1. As dangling bond (backed by two Ga and one As) with added F near the interface of Al2O3 on As-terminated GaAs(001), GaAs side of interface 2 with Al2O3 (lower GaAs(001) face, As-terminated), distance 1.2 Å: r²SCAN (remark: one site in one model; shallow levels aren't counted; a lower structure may be missing; the passivant doesn't stay bonded at the defect; the defect moves or rebonds away from this site; its depth differs with its charge) q(E_F = E_VBM), GaAs 0.00 e, q(E_F = E_CBM), GaAs -2 e
2. a P vacancy near the interface of pseudomorphic In0.5Ga0.5P on GaAs(001), 6.3 Å into the In0.5Ga0.5P from interface 1, at a site bonded to 2 Ga + 2 In: HSE06 (remark: one site in one model; shallow levels aren't counted) q(E_F = E_VBM), GaAs 1 e, q(E_F = E_CBM), GaAs -1 e